DFT results

| Compound | Symmetry | Case | Theory | Theoretical E_g [eV] |
|---|---|---|---|---|
| C2 Si1 Zr1 | P3m1 | -1.2% (0001) biaxial strain | DFT (PBEsol) | 0.6 |
| Cu2HgSiSeTe3 | Cm | -3.6% uniaxial strain along [100], other dimensions held | HSE06 hybrid DFT | 0.9 |
| Au1 Ca1 Ge2 Li1 | I-4m2 | - | r2SCAN meta-GGA | 0.0 |
| Ag1 Pt2 | P-3m1 | - | WC | 0.0 |
| Ge3 O6 Sn1 | R3 | at 0.5 GPa | HSE06 hybrid DFT | 3.9 |
| Ga3 In1 P4 | Amm2 | - | BLYP | 1.0 |
| La4Al4SeS | C2/m | - | HSE06 hybrid DFT | 0.0 |
| Ag1 Hg1 Li1 S4 Si1 | I-4 | - | AM05 | 1.1 |